DFT results

Within LAK on r2SCAN geometries, an O atom (bonded to 3 In; 3.06 Å from the defect) at an O vacancy holding one H (charge +1; as H on metal; the missing O was bonded to 2 In and 1 Zn; nearest metals In at 1.9 Å, In at 2.0 Å, In at 3.2 Å, Zn at 3.4 Å and In at 3.4 Å) in amorphous InGaZnO<sub>4</sub> with a low mass density of 5.53 g cm⁻³ (remark: such values missed their lab check; a learned potential made the glass; includes a lasting rearrangement of the glass) is found to have a quadrupole coupling C_Q of ¹⁷O of 4.22 MHz.